Crystal, System, Method, Remark, Result
α-cristobalite SiO2(101) with 4.9 single silanols per nm², "etch step (*O)SiF2(CH3) + HF(g) + NH3(g) → *OH + NH3(g) + SiF3(CH3)(g) (HF breaking the last Si-O back bond, with NH3 as the proton's relay), 1.63 nm² cell", HSE06-D3(BJ)//r2SCAN+rVV10, not checked against measurements; a proton is already shared or passed in the adsorbed state, combined adsorption energy E_ads of both molecules in the pre-reaction complex (negative if favourable) -1.70 eV
β-Si₃N₄(0001) with a mixed termination of 6.0 NH₂ nm⁻² and 6.0 NH nm⁻², "etch step (*N)Si(OH)3 + H2O(g) + H2O(g) → *NH + H2O(g) + Si(OH)4(g) (H2O breaking the last Si-N back bond, with a second H2O as the proton's relay; once the site has reacted with 2 H2O), simulation box with 1.50 nm² in-plane area", RPBE//r2SCAN+rVV10, not checked against measurements, combined adsorption energy E_ads of both molecules in the pre-reaction complex (negative if favourable) -0.50 eV; energy of the separated products relative to the separated reactants -0.89 eV; reaction energy from separated reactants to adsorbed products -1.06 eV; total desorption energy of the two gaseous products 0.18 eV
OH-functionalized silicon (111) with a single Si-OH bond at each outermost atom, "etch step (*Si)3Si(OH) + HF(g) + H2O(g) → (*Si)2SiF(OH) + *SiH + H2O(g) (HF breaking the Si-Si back bond, with H2O as the proton's relay), simulation box with 1.15 nm² in-plane area", HSE06-D3(BJ)//r2SCAN+rVV10 with a ωB97M-V cluster correction, not checked against measurements, combined adsorption energy E_ads of both molecules in the pre-reaction complex (negative if favourable) -1.51 eV; energy of the separated products relative to the separated reactants -0.84 eV; reaction energy from separated reactants to adsorbed products -1.35 eV; desorption energy of the gas-phase product 0.50 eV
"Ge(111), with one H on each top Ge atom", "etch step (*Ge)2Ge(OH)2 + H2O(g) + NH3(g) → (*Ge)Ge(OH)3 + *GeH + NH3(g) (H2O breaking the Ge-Ge back bond, with NH3 as the proton's relay; once the site has reacted with 1 H2O), 1.25 nm² cell", RPBE//r2SCAN+rVV10, not checked against measurements, combined adsorption energy E_ads of both molecules in the pre-reaction complex (negative if favourable) -0.36 eV; energy of the separated products relative to the separated reactants 0.63 eV; reaction energy from separated reactants to adsorbed products 0.65 eV; desorption energy of the gas-phase product -0.02 eV
"Si₀.₅Ge₀.₅(100) fully covered by OH–Si–Ge–H dimers, with the adsorbates on alternating sides of the row", "etch step (*Ge)2(*GeH)Si(OH) + H2O(g) + H2O(g) → (*Ge)(*GeH)Si(OH)2 + *GeH + H2O(g) (H2O breaking the Si-Ge back bond, with a second H2O as the proton's relay), at the Si atom initially bonded to one O (1.66 Å) and three Ge (2.39, 2.39, 2.46 Å), 2.39 Å bond cleaved, 1.22 nm² surface cell", RPBE//r2SCAN+rVV10, not checked against measurements; one random arrangement of the alloy, "combined adsorption energy E_ads of both molecules in the pre-reaction complex (negative if favourable) -0.57 eV; energy of the separated products relative to the separated reactants 0.15 eV; rxn energy (sep. reactants → sep. products, best site found) 0.05 eV; reaction energy from separated reactants to adsorbed products 0.16 eV; desorption energy of the gas-phase product -0.01 eV"
"GaN(0001), with three F for every four top Ga atoms", "etch step *GaF + *N + HF(g) + H2O(g) → *GaF-F + *N-H + H2O(g), where F is shared with Ga (HF splitting its H-F bond over GaF and N, with H2O as the proton's relay), at a site where one N atom starts bonded to Ga at 1.95, Ga at 1.97, Ga at 1.98, Ga at 1.99 Å, 1.05 nm² cell", RPBE//r2SCAN+rVV10, not checked against measurements; other bonds change too; the polar slab has an unscreened field, combined adsorption energy of the two reactant molecules before reaction (negative = exothermic) -1.81 eV